{"formula": "V2MoO8", "sg": "Cmm2", "case": "-0.75% uniaxial strain along [010]", "xc": "LAK", "theoretical bandgap energy [eV]": 1.44}